Computed values

HISS predicts that an Y-for-Hf substitution (YHf) in ferroelectric orthorhombic hafnium dioxide (net magnetization 1 μB (q = 0), 0 μB (q = -1)) (remark: the same atoms are lower as another defect) has a mass-weighted displacement ΔQ between the charge states (0/-1) of 3.52 amu^½ Å and a largest displacement of an atom between the charge states (0/-1) of 0.16 Å.

HISS gives a Nb-for-Si substitution (NbSi) in beta-silicon nitride (net magnetization 1 μB (q = -2), 0 μB (q = -3)) (remark: one charge is never the lowest (negative U)) a mass-weighted displacement ΔQ between the charge states (-2/-3) of 5.79 amu^½ Å and a largest displacement of an atom between the charge states (-2/-3) of 0.79 Å.

HISS predicts that a Cd-for-Si substitution (CdSi) in α-quartz silicon dioxide (net magnetization 1 μB (q = +1), 0 μB (q = 0)) (remark: it has rearranged away from the named sites; the same atoms are lower as another defect) has a mass-weighted displacement ΔQ between the charge states (+1/0) of 4.54 amu^½ Å and a largest displacement of an atom between the charge states (+1/0) of 0.37 Å.

HISS predicts that the Ir interstitial (Irᵢ) in 4H-silicon carbide (overall spin moment 1 μB when the defect charge is +2, 0 μB when it is +1, metastable arrangement when it is +1) (remark: one charge is never the lowest (negative U)) has a mass-weighted displacement ΔQ between the charge states (+2/+1) of 3.16 amu^½ Å and a largest displacement of an atom between the charge states (+2/+1) of 0.18 Å.

HISS gives a vacancy–Si defect pair (VN–SiGa) in wurtzite gallium(III) nitride (#186) (overall spin moment 1 μB when the defect charge is +3, 0 μB when it is +2, metastable arrangement when it is +2) (remark: one charge is never the lowest (negative U); the pair isn't bound at some charges) a mass-weighted displacement ΔQ between the charge states (+3/+2) of 3.72 amu^½ Å and a largest displacement of an atom between the charge states (+3/+2) of 0.24 Å.

HSE predicts that interstitial Y in diamond cubic Si (Fd-3m) (net spin 2 μB at charge +1 and 3 μB at charge 0) (remark: the spin is unsure) has a mass-weighted displacement ΔQ between the charge states (+1/0) of 0.76 amu^½ Å and a largest displacement of an atom between the charge states (+1/0) of 0.04 Å.

HISS predicts that Ga on Hf's site in HfZrO4 (Pc) (net spin 0 μB at charge -1 and 1 μB at charge -2) (remark: one charge is never the lowest (negative U)) has a mass-weighted displacement ΔQ between the charge states (-1/-2) of 3.71 amu^½ Å and a largest displacement of an atom between the charge states (-1/-2) of 0.50 Å.

HISS predicts that Mg on Ga's site in beta-Ga2O3 (C2/m) (on the Ga site with 6 O neighbours at a mean 2.00 Å, net spin 2 μB at charge +1 and 1 μB at charge 0, in a metastable form at charge 0) has a mass-weighted displacement ΔQ between the charge states (+1/0) of 2.82 amu^½ Å and a largest displacement of an atom between the charge states (+1/0) of 0.22 Å.

HSE predicts that a Cr-for-Al substitution (CrAl) in corundum (aluminium oxide) (net magnetization 1 μB (q = +2), 2 μB (q = +1)) has a mass-weighted displacement ΔQ between the charge states (+2/+1) of 1.31 amu^½ Å and a largest displacement of an atom between the charge states (+2/+1) of 0.16 Å.

r²SCAN gives a Ti-for-Ga substitution (TiGa) in ZB gallium(III) arsenide (net magnetization 0 μB (q = +1), 1 μB (q = 0)) a mass-weighted displacement ΔQ between the charge states (+1/0) of 1.30 amu^½ Å and a largest displacement of an atom between the charge states (+1/0) of 0.04 Å.

HISS gives a W-for-Zr substitution (WZr) in baddeleyite (zirconium oxide) (net magnetization 1 μB (q = +1), 2 μB (q = 0)) a mass-weighted displacement ΔQ between the charge states (+1/0) of 1.58 amu^½ Å and a largest displacement of an atom between the charge states (+1/0) of 0.11 Å.

HSE predicts that Si dangling bond back-bonded to two Si and one O near the Al₂O₃/Si(001) interface (0.6 Å below the upper Al₂O₃/Si(001) interface (interface 1), in the Si) (remark: one site in one model; this method failed its lab check; includes rebonding) has a mass-weighted displacement ΔQ between the charge states (0/-1) of 6.5 amu^½ Å.

r²SCAN predicts that a Zn-on-In antisite (ZnIn) in IGZO (InGaZnO₄) (#10) (cation-ordered model, 6-fold O-coordinated In site, mean neighbour distance 2.19 Å, spin moment 1 μB at charge 0 and 0 μB at charge -1, higher-energy local minimum at charge -1) has a mass-weighted displacement ΔQ between the charge states (0/-1) of 0.92 amu^½ Å and a largest displacement of an atom between the charge states (0/-1) of 0.06 Å.